Task: estimate the PET-MAD-S 1.6 (machine-learned potential) result for orthorhombic InAlB2Sb4 [#25].
Answer: formation energy from the elements 0.3 eV per atom

Q: What does PBEsol give for orthorhombic tantalum niobium molybdenum phosphide TaNbMo2P4 [#25]?
A: The formation energy from the elements is -0.9 eV per atom.

Q: What does SCAN+rVV10 give for Cs5Rb3Te4 [Pm]?
A: The formation energy from the elements is -1.2 eV per atom.

Task: estimate the PBEsol result for tetragonal Ba2Ga intermetallic [#139].
Answer: formation energy from the elements -0.3 eV per atom

Task: estimate the PBEsol result for cubic MgMn4Sn intermetallic [#216].
Answer: formation energy from the elements 0.2 eV per atom

Q: What does SevenNet-l3i5 (machine-learned potential) give for orthorhombic LaYOs2Ge2Si4 [#38]?
A: The formation energy from the elements is -0.6 eV per atom.

Task: estimate the r²SCAN result for cubic lithium hafnium iridium germanide LiHfIrGe [#216].
Answer: formation energy from the elements -0.8 eV per atom

Task: estimate the r2SCAN+D3(BJ) result for orthorhombic aluminum hafnium oxide Al2HfO5 [#63].
Answer: formation energy from the elements -3.4 eV per atom

Task: estimate the MACE-MPA-0 (machine-learned potential) result for rhombohedral tin germanide SnGe9 [#160].
Answer: formation energy from the elements 0.0 eV per atom

Task: estimate the HSE06 result for CuAl2-type In2Cu [#140].
Answer: formation energy from the elements 0.0 eV per atom

Task: estimate the r2SCAN+SOC result for tetragonal molybdenum niobium nitride Mo3NbN4 [#139].
Answer: formation energy from the elements -0.4 eV per atom

Task: estimate the HSE06 result for orthorhombic Al5N3O3 [#25].
Answer: formation energy from the elements -2.1 eV per atom

Task: estimate the MS1 result for tetragonal MoCuZn intermetallic [#99].
Answer: formation energy from the elements 0.1 eV per atom

Q: What does HSE06 give for AgFeI4 [I-4] (remark: not the ground state; doubtful: it includes the strain energy of another functional's geometry)?
A: The formation energy from the elements is -0.5 eV per atom.

Task: estimate the BLYP result for rhombohedral Ga2Al3 intermetallic [#166].
Answer: formation energy from the elements 0.1 eV per atom

Task: estimate the r2SCAN+D3(BJ) result for In3GaTeSe2S [Cm].
Answer: formation energy from the elements -0.6 eV per atom

Task: estimate the PBEsol result for Ti2Mo2Cu [I4/mmm].
Answer: formation energy from the elements -0.1 eV per atom

Q: What does LDA give for rhombohedral cadmium zinc oxide CdZn3O4 [#160]?
A: The formation energy from the elements is -1.5 eV per atom.

Q: What does PET-MAD-S 1.6+D3(BJ) (machine-learned potential) give for rhombohedral gallium aluminum antimonide Ga4AlSb5 [#160]?
A: The formation energy from the elements is -0.2 eV per atom.

Q: What does r²SCAN give for monoclinic actinium lutetium oxide AcLu3O6 [#8]?
A: The formation energy from the elements is -3.7 eV per atom.

Q: What does r²SCAN give for tetragonal magnesium copper hafnium telluride MgCu2HfTe4 [#121]?
A: The formation energy from the elements is -0.5 eV per atom.

Q: What does SevenNet-l3i5 (machine-learned potential) give for monoclinic Rh3PdGa2 intermetallic [#10]?
A: The formation energy from the elements is -0.5 eV per atom.

Q: What does optPBE-vdW give for Ta2NiSi2 [Immm]?
A: The formation energy from the elements is -0.6 eV per atom.

Q: What does SevenNet-0 (machine-learned potential) give for tetragonal CsAgCl2?
A: The formation energy from the elements is -1.3 eV per atom.